{"formula": "CaMgSi2O6 (calcium magnesium metasilicate)", "sg": "C2/c", "case": "electrons in the conduction band", "xc": "HSE06 with spin–orbit coupling", "Seebeck coefficient at 300 K (doping 1e+18 per cm³) [μV/K]": -398, "Seebeck coefficient at 300 K (doping 1e+19 per cm³) [μV/K]": -208, "Seebeck coefficient at 300 K (doping 1e+20 per cm³) [μV/K]": -66}
{"formula": "SrCuScTe2Se", "sg": "Cmcm", "case": "at 600 K", "xc": "r2SCAN+rVV10", "frequency below which heat is carried in 100 nm grains (50%) [cm-1]": 48, "frequency below which heat is carried in 100 nm grains (90%) [cm-1]": 130}